Crystal, Case, Method, Remark, Energy per unit length of a shear soliton (FK model) [eV/nm], Tensile DW energy (FK model) [eV/nm], FK-model width of a tensile domain boundary [nm]
bilayer of BiTeCl (Cl-Bi-Te from the bottom) on BiTeCl (Te-Bi-Cl from the bottom) sliding from AbC AcB to AbC BaC stacking, "sites labeled bottom to top, uppercase for anions and lowercase for cations", rev-vdW-DF2, not checked against measurements; sensitive to the choice of valence shells, 0.555, 0.905, 4.28